First-principles data

With DFT-LDA, we obtain for the (110) surface of SnSiO4 (C2221) (15.8 Å film) an electron affinity of 6.17 eV. Calculations on TiNbO4 (010) (Cmmm, No. 65) (t_film = 6.7 Å) with DFT (PBEsol) yield a density of states within about 0.2 eV of the Fermi level of 0.626 states/eV per atom. In the lab, undoped Al2O3 (θ, C2/m) shows a band gap of 7.4 eV. Calculations on the neutral oxygen self-interstitial in θ-Al2O3 (C2/m, No. 12) (30-atom simulation cell) with DFT (PBEsol) yield a calculated widest gap near the Fermi level of 3.533 eV and a calculated gap between filled and empty levels of 3.533 eV. With HSE06@PBE, we obtain for the (110) surface of anatase-type ZrO2 (I41/amd) (4.2 Å film) an ionization energy of 6.48 eV. Calculations on LaNiGa2 (100) (Cmmm, No. 65) (t_film = 4.3 Å) with PET-OMat-S (machine-learned potential) yield a surface energy of 1.02 J/m2. With PBE+D3, we obtain for the neutral gallium self-interstitial in GaAlP2 (P-4m2, No. 115) (supercell size: 32 atoms, reference: pure elements) a formation energy of 3.49 eV. With DFT-LDA, we obtain for an oxygen-for-nitrogen substitution (site 1 of 3) in Zr6CN3 (R3, No. 146) (1 out of 9) (remark: doubtful: it includes the strain energy of another functional's geometry) a substitution energy of -1.78 eV. Calculations on WC-type CrC (11-20) (t_film = 4.0 Å) with optB88-vdW (remark: doubtful) yield a work function of 4.37 eV.